First-principles data

Cs2AgBiI4Br2 (space group I4/mmm, tetragonal) / DFT (r2SCAN) / hole mass (harmonic mean over directions) 0.350 m_e
Ga5N2P2Sb (space group R3m, rhombohedral), (11-20) surface, 3.6 Å film / DFT-PBEsol / surface energy 0.28 J/m²